First-principles data

Formula, Symmetry, Case, Theory, Result
PdAuAg2Sn6 intermetallic, P2, -, optB86b-vdW, density of states within about 0.2 eV of the Fermi level 0.404 states/eV per atom
RhCo2Ir2Al5 intermetallic, P4/mmm, on the lattice of RhCo2Ni2Al5, PBEsol, density of states within about 0.2 eV of the Fermi level 0.275 states/eV per atom; spin polarisation near the Fermi level 4.76 %; shear modulus (Hill average) 147.3 GPa; Young's modulus (Hill average) 375.0 GPa; elastic constant C11 449.9 GPa; elastic constant C12 192.7 GPa
YCoGa5 intermetallic, P4/mmm, -, PBEsol, density of states within about 0.2 eV of the Fermi level 0.269 states/eV per atom
Ti2PdNi3Al2 intermetallic, P3m1, +2% uniaxial strain along [1-100], vdW-DF2, density of states within about 0.2 eV of the Fermi level 0.757 states/eV per atom